First-principles data

r2SCAN ΔSCF gives a Ga atom (neighbours O at 1.78, 1.88, 1.89 and 1.92 Å; nearest metal Ga at 2.97 Å; 2.87 Å from the defect) at interstitial H (charge +1; as a hydroxyl; nearest metals Ga at 2.3 Å, Ga at 2.6 Å, In at 2.7 Å, Ga at 2.9 Å and Ga at 3.1 Å) in a-InGaZnO4 (low density, 4.75 g/cc) (remark: not checked against measurements; a learned potential made the glass; includes a lasting rearrangement of the glass; without the cell's charged background, about 0.2 eV higher per unit of positive charge) a Ga 2p core-level shift (CLS) from the mean Ga binding energy in the pristine film of 0.26 eV.